formula	symmetry	system	method	remark	result
D022 niobium trialuminide	-	D0₂₂ phase	PBEsol + Boltzmann transport	the same calculation in r2SCAN missed its lab check	electron-phonon resistivity at 295 K along [100] 23.5 μΩ cm; electrical resistivity due to phonon scattering at 295 K, current along c 19.4 μΩ cm; direction-averaged phonon-limited resistivity at 295 K 22.0 μΩ cm
alpha-Ta2C	P-3m1	-	PBEsol + Boltzmann transport with electron-phonon scattering	the same calculation in r2SCAN missed its lab check	electron-phonon resistivity at 295 K along [100] 15.5 μΩ cm; electrical resistivity due to phonon scattering at 295 K, current along c 12.6 μΩ cm; 295 K lattice-scattering resistivity ρph (harmonic mean over the three principal axes) 14.4 μΩ cm; EMFP at 295 K (ρλ product / phonon-limited resistivity) 16.1 nm
YAu2Si2	I4/mmm, No. 139	-	r²SCAN + Boltzmann transport	this method missed its lab check	electron-phonon resistivity at 295 K along [100] 18.7 μΩ cm; electrical resistivity due to phonon scattering at 295 K, current along c 17.5 μΩ cm; direction-averaged phonon-limited resistivity at 295 K 18.3 μΩ cm
C15 ZrMo2	Fd-3m, No. 227	-	r²SCAN + Boltzmann transport	this method missed its lab check	intrinsic (phonon-limited) resistivity ρ at 295 K 12.9 μΩ cm; intrinsic (phonon-limited) resistivity ρ at 373 K 16.6 μΩ cm; intrinsic (phonon-limited) resistivity ρ at 673 K 31.1 μΩ cm
fluorite-type NbH2	Fm-3m	-	RPBE + Boltzmann transport with electron-phonon scattering	the same calculation in r2SCAN missed its lab check	intrinsic (phonon-limited) resistivity ρ at 295 K 12.5 μΩ cm; EMFP at 295 K (ρλ product / phonon-limited resistivity) 6.62 nm
CrB-type ZrNi	-	lattice constants a < c < b	r²SCAN + Boltzmann transport with electron-phonon scattering	this method missed its lab check; the lattice has imaginary phonons at 295 K in one or more functionals	electron-phonon resistivity at 295 K along [100] 19.2 μΩ cm; ρph along the b axis at 295 K 26.9 μΩ cm; electrical resistivity due to phonon scattering at 295 K, current along c 27.8 μΩ cm; 295 K lattice-scattering resistivity ρph (harmonic mean over the three principal axes) 23.9 μΩ cm; EMFP at 295 K (ρλ product / phonon-limited resistivity) 6.70 nm
indium monotelluride	Fm-3m, No. 225	-	PBEsol + Boltzmann transport with electron-phonon scattering	the same calculation in r2SCAN missed its lab check; without dispersion, so weakly bound layers or chains may lie too far apart; the phonons aren't converged	intrinsic (phonon-limited) resistivity ρ at 295 K 17.9 μΩ cm; EMFP at 295 K (ρλ product / phonon-limited resistivity) 6.49 nm
Re2C	P63/mmc, No. 194	-	RPBE + Boltzmann transport	the same calculation in r2SCAN missed its lab check	electron-phonon resistivity at 295 K along [100] 11.7 μΩ cm; electrical resistivity due to phonon scattering at 295 K, current along c 4.65 μΩ cm; direction-averaged phonon-limited resistivity at 295 K 7.78 μΩ cm
InBi	P4/nmm	-	PBEsol + Boltzmann transport with electron-phonon scattering	the same calculation in r2SCAN missed its lab check; without dispersion, so weakly bound layers or chains may lie too far apart	electron-phonon resistivity at 295 K along [100] 23.8 μΩ cm; electrical resistivity due to phonon scattering at 295 K, current along c 42.0 μΩ cm; 295 K lattice-scattering resistivity ρph (harmonic mean over the three principal axes) 27.8 μΩ cm; EMFP at 295 K (ρλ product / phonon-limited resistivity) 9.44 nm
hexagonal niobium diboride	-	-	r²SCAN + SOC + Boltzmann transport	the same calculation in r2SCAN missed its lab check	electron-phonon resistivity at 295 K along [100] 9.91 μΩ cm; electrical resistivity due to phonon scattering at 295 K, current along c 9.76 μΩ cm; direction-averaged phonon-limited resistivity at 295 K 9.86 μΩ cm
CaNi2Si2	I4/mmm, No. 139	-	RPBE + Boltzmann transport	the same calculation in r2SCAN missed its lab check	electron-phonon resistivity at 295 K along [100] 14.4 μΩ cm; electrical resistivity due to phonon scattering at 295 K, current along c 12.6 μΩ cm; direction-averaged phonon-limited resistivity at 295 K 13.7 μΩ cm
CaCu5	P6/mmm, No. 191	-	r²SCAN + Boltzmann transport	this method missed its lab check	electron-phonon resistivity at 295 K along [100] 7.24 μΩ cm; electrical resistivity due to phonon scattering at 295 K, current along c 3.81 μΩ cm; direction-averaged phonon-limited resistivity at 295 K 5.57 μΩ cm
CuAu3	Pm-3m, No. 221	-	r²SCAN + Boltzmann transport	this method missed its lab check	intrinsic (phonon-limited) resistivity ρ at 295 K 4.92 μΩ cm; intrinsic (phonon-limited) resistivity ρ at 373 K 6.26 μΩ cm; intrinsic (phonon-limited) resistivity ρ at 673 K 11.2 μΩ cm
CsCl-type LiTl	-	-	r²SCAN + Boltzmann transport with electron-phonon scattering	this method missed its lab check; the phonons aren't converged	intrinsic (phonon-limited) resistivity ρ at 295 K 12.0 μΩ cm; EMFP at 295 K (ρλ product / phonon-limited resistivity) 7.21 nm
B19 MoIr	Pmma, No. 51	-	RPBE + Boltzmann transport	the same calculation in r2SCAN missed its lab check; the phonons aren't converged	electron-phonon resistivity at 295 K along [100] 11.4 μΩ cm; ρph along the b axis at 295 K 11.6 μΩ cm; electrical resistivity due to phonon scattering at 295 K, current along c 11.9 μΩ cm; direction-averaged phonon-limited resistivity at 295 K 11.7 μΩ cm
Li2PdAl	F-43m, No. 216	-	r²SCAN + Boltzmann transport with electron-phonon scattering	this method missed its lab check	intrinsic (phonon-limited) resistivity ρ at 295 K 7.47 μΩ cm; EMFP at 295 K (ρλ product / phonon-limited resistivity) 11.0 nm
B2 MgAu	-	-	RPBE + Boltzmann transport with electron-phonon scattering	the same calculation in r2SCAN missed its lab check	intrinsic (phonon-limited) resistivity ρ at 295 K 6.10 μΩ cm; EMFP at 295 K (ρλ product / phonon-limited resistivity) 14.9 nm
AlB2-type tantalum diboride	P6/mmm, No. 191	-	PBEsol + Boltzmann transport	the same calculation in r2SCAN missed its lab check	electron-phonon resistivity at 295 K along [100] 9.33 μΩ cm; electrical resistivity due to phonon scattering at 295 K, current along c 9.07 μΩ cm; direction-averaged phonon-limited resistivity at 295 K 9.24 μΩ cm
Ni3Sn	Pmmn, No. 59	with b the longer of the a and b axes	r²SCAN + SOC + Boltzmann transport	the same calculation in r2SCAN missed its lab check	electron-phonon resistivity at 295 K along [100] 7.15 μΩ cm; ρph along the b axis at 295 K 9.70 μΩ cm; electrical resistivity due to phonon scattering at 295 K, current along c 7.71 μΩ cm; direction-averaged phonon-limited resistivity at 295 K 8.05 μΩ cm
CsCl-type LuCd	Pm-3m, No. 221	-	PBEsol + Boltzmann transport with electron-phonon scattering	the same calculation in r2SCAN missed its lab check	intrinsic (phonon-limited) resistivity ρ at 295 K 18.6 μΩ cm; EMFP at 295 K (ρλ product / phonon-limited resistivity) 6.17 nm
A15 Mo3Ge	Pm-3n	-	RPBE + Boltzmann transport	the same calculation in r2SCAN missed its lab check	intrinsic (phonon-limited) resistivity ρ at 295 K 16.9 μΩ cm; intrinsic (phonon-limited) resistivity ρ at 373 K 21.8 μΩ cm; intrinsic (phonon-limited) resistivity ρ at 673 K 40.2 μΩ cm
FeB-type hafnium monosilicide	Pnma, No. 62	-	RPBE + Boltzmann transport	the same calculation in r2SCAN missed its lab check	electron-phonon resistivity at 295 K along [100] 20.9 μΩ cm; ρph along the b axis at 295 K 19.3 μΩ cm; electrical resistivity due to phonon scattering at 295 K, current along c 20.8 μΩ cm; direction-averaged phonon-limited resistivity at 295 K 20.3 μΩ cm
WC-type molybdenum phosphide	-	-	PBEsol + Boltzmann transport with electron-phonon scattering	the same calculation in r2SCAN missed its lab check	electron-phonon resistivity at 295 K along [100] 11.2 μΩ cm; electrical resistivity due to phonon scattering at 295 K, current along c 8.17 μΩ cm; 295 K lattice-scattering resistivity ρph (harmonic mean over the three principal axes) 9.95 μΩ cm; EMFP at 295 K (ρλ product / phonon-limited resistivity) 11.0 nm
rock-salt YP	Fm-3m	-	r²SCAN + Boltzmann transport with electron-phonon scattering	this method missed its lab check	intrinsic (phonon-limited) resistivity ρ at 295 K 37.8 μΩ cm; EMFP at 295 K (ρλ product / phonon-limited resistivity) 27.2 nm